{"compound": "elementary step CH2C(C)CH2* → CH2C(C)CH* + H* on the Al/Cu-terminated η2-CuAl(001) surface, with cell axes ordered b < c < a", "method": "rev-vdW-DF2", "remark": "not checked against measurements", "reaction energy at infinite separation of the adsorbed species [eV]": 1.19}
{"compound": "otherwise clean Si0.5Ge0.5(001)-2×1, strained to the lattice of Si (−2.0%)", "system": "reaction In(CH3)2* → InCH3* + CH3* (decomposition of an adsorbed fragment; the group's CH3 moves to a surface Si atom that is three or more bonds from its site, and its In atom bonds to a surface Si atom that is two bonds from its site) at the two atoms of one dimer (Si-In(CH3)2 and Si-CH3), 2.36 nm² cell", "method": "rev-vdW-DF2//r2SCAN+rVV10", "remark": "not checked against measurements; a state with two lone dangling bonds may have a lower, spin-polarized form; one random arrangement of the alloy; the initial surface has a lower form", "reaction energy (ΔE_rxn) [eV]": -1.25}
{"compound": "adsorbed Pt(cyclo-CH2CH2CHCHCH2CHCHCH) on the (111) facet of platinum", "method": "rev-vdW-DF2", "q_Bader(ads) [e]": 0.36, "ΔΦ_ads at an area of 1.29 nm² per adsorbate [eV]": -1.38, "highest adsorbate normal-mode frequency (harmonic approximation) [1/cm]": 3036}
{"compound": "step N2H4* → NH2NH* + H* on TMM-precovered Ru(0001) (2.0 TMM/nm²)", "system": "1.02 nm² cell, tmm: trimethylenemethane", "method": "optB88-vdW//rev-vdW-DF2", "remark": "the same calculation in rev-vdW-DF2 missed its lab check on clean surfaces' barriers; any barrier to entering the layer is left out", "saddle-point energy with respect to the gaseous reactant [eV]": -0.53}